DFT results

With GGA-PBEsol, we obtain for SrO in the rock-salt structure with Be occupying 1 of the 16 Sr sites in the cell (stress-free, space group R3m) (remark: not checked against measurements) a lowest zone-centre optical mode frequency (32-atom cell, LO–TO splitting neglected) of 82 cm-1 and a highest long-wavelength optical phonon frequency (32-atom cell, no longitudinal-transverse splitting) of 737 cm-1.
With GGA-PBEsol, we obtain for Hf-substituted perovskite BaZrO3 (2 Hf on Zr sites per 8 formula units) (one quasi-random cell, stress-free, space group Cmcm) (remark: not checked against measurements; its symmetry isn't settled) a lowest zone-centre optical mode frequency (40-atom cell, LO–TO splitting neglected) of 23 cm-1 and a highest long-wavelength optical phonon frequency (40-atom cell, no longitudinal-transverse splitting) of 797 cm-1.
With GGA-PBEsol, we obtain for (Nd, Al) co-substituted perovskite SrTiO3 (6 Nd on Sr sites and 6 Al on Ti sites per 8 formula units) (one quasi-random cell, stress-free, space group Amm2) (remark: not checked against measurements) a lowest zone-centre optical mode frequency (40-atom cell, LO–TO splitting neglected) of 21 cm-1 and a highest long-wavelength optical phonon frequency (40-atom cell, no longitudinal-transverse splitting) of 803 cm-1.
Calculations on rutile TiO2 with 1 Pb for Ti and 2 interstitial H in 16 formula units (lowest arrangement found, stress-free, space group P1) with GGA-PBEsol (remark: not checked against measurements; the rutile cell can't hold a distortion that may lower it) yield a lowest zone-centre optical mode frequency (50-atom cell, LO–TO splitting neglected) of 47 cm-1 and a highest long-wavelength optical phonon frequency (50-atom cell, no longitudinal-transverse splitting) of 3259 cm-1.
With GGA-PBEsol, we obtain for TiO2:Ga,W (rutile, 2 Ga_Ti + 1 W_Ti in 16 f.u.) (lowest arrangement found, stress-free, space group Fmm2) (remark: not checked against measurements) a lowest zone-centre optical mode frequency (48-atom cell, LO–TO splitting neglected) of 30 cm-1 and a highest long-wavelength optical phonon frequency (48-atom cell, no longitudinal-transverse splitting) of 848 cm-1.
With GGA-PBEsol, we obtain for rock-salt MgO with 1 Zr on Mg sites and 1 Mg vacancy in a 16-formula-unit supercell (lowest arrangement found, stress-free, space group I4/mmm) (remark: not checked against measurements) a lowest zone-centre optical mode frequency (31-atom cell, LO–TO splitting neglected) of 176 cm-1 and a highest long-wavelength optical phonon frequency (31-atom cell, no longitudinal-transverse splitting) of 681 cm-1.
Calculations on perovskite SrZrO3 with 1 La and 1 Na both substituting for Sr per 8 formula units (lowest arrangement found, stress-free, space group Pm) with GGA-PBEsol (remark: not checked against measurements) yield a lowest zone-centre optical mode frequency (40-atom cell, LO–TO splitting neglected) of 66 cm-1 and a highest long-wavelength optical phonon frequency (40-atom cell, no longitudinal-transverse splitting) of 775 cm-1.